Simulation summary

With r2SCAN meta-GGA, we obtain for Ni₅SiSe₂ in I4/mmm a density of states within about 0.2 eV of the Fermi level of 0.529 states/eV per atom.
With HISS, we obtain for Ta₁₆Nb₄C₁₅S in Cm a density of states within about 0.4 eV of the Fermi level of 0.267 states/eV per atom.
Calculations on a (010)-oriented surface of Hf₃Rh₂CuGaAl₂ in Amm2 (6.2 Å film) with r2SCAN+SOC (remark: doubtful) yield a density of states within about 0.2 eV of the Fermi level of 0.796 states/eV per atom.
Calculations on P_Ge (site 2 of 3) in Sn₂Ge₃Si₇ in Pm (1 in 6) with DFT (PBEsol) (remark: doubtful) yield a substitution energy of 0.4 eV.